DFT results

| Crystal | Space group | Theory | Result |
|---|---|---|---|
| BiPoF | P3m1, #156 | HSE06 | calculated lowest direct bandgap 0.87 eV |
| CaSiS$_3$ | P2$_1$2$_1$2$_1$, #19 | r2SCAN+rVV10 | net magnetic moment μ 0.00 μB per atom |
| U$_3$P$_2$Se | C2/m, #12 | r2SCAN | formation energy per atom -1.41 eV atom⁻¹ |
| Na$_2$MgSnSe$_4$ | P2/c, #13 | r2SCAN+rVV10 | volume per atom 23.1 Å^3/atom |
| Nb2Ru | I4/mmm | r2SCAN | formation energy per atom -0.22 eV atom⁻¹ |
| Gd3CuO6 | Cmc21 | r2SCAN | volumetric mass density 7.61 g cm⁻³; signed distance to the hull of all other phases (positive above) 74 meV per atom; atomization energy per atom 6.21 eV atom⁻¹ |
| Na$_4$BaO$_3$ | I$\bar{4}$m2, #119 | PBEsol, harmonic | minimum PBEsol ω$_{opt}$ at Γ (< 0 if imaginary) 67 cm^-1; highest Γ-point phonon frequency without LO-TO splitting (PBEsol) 414 cm^-1; min ω$_{ph}$(q) over cell-doubling q (PBEsol, < 0 if imaginary) 31 cm^-1; PBEsol frequency of the most unstable phonon mode (negative, or 0 if no mode is unstable) 0 cm^-1; maximum phonon frequency (PBEsol) 434 cm^-1; PBEsol mean phonon frequency ⟨ω⟩ 221 cm^-1 |
| CoV$_2$O$_5$F$_2$ | Pnc2, #30 | r2SCAN+U | smaller of the donor d-orbital contribution to the VBM and the acceptor d-orbital contribution to the CBM 80 % |
| Y$_4$Se$_5$S | Pmc2$_1$, #26 | HSE06 | calculated lowest direct bandgap 1.20 eV |
| FrCuNpTe3 | Cmmm | r2SCAN+rVV10 | calculated bandgap energy 0.48 eV |
| AcAuN | C2/m, #12 | r2SCAN+rVV10 | volume per atom 21.9 Å^3/atom |
| Ba2UO2(PO4)2 | C2/m | PBE | volumetric mass density 4.98 g cm⁻³; signed distance to the hull of all other phases (positive above) 7 meV per atom; atomization energy per atom 6.08 eV atom⁻¹ |
| AgHgSbTe$_3$ | Cc, #9 | r2SCAN+rVV10 | volume per atom 34.2 Å^3/atom |
| KLi$_2$AlF$_6$ | R$\bar{3}$, #148 | r2SCAN | net magnetic moment μ 0.00 μB per atom |
| TaV$_2$H | P6$_3$/mmc, #194 | r2SCAN | net magnetic moment μ 0.00 μB per atom |
| Mo2ReO6 | P42/mnm | r2SCAN | formation energy per atom -1.87 eV atom⁻¹ |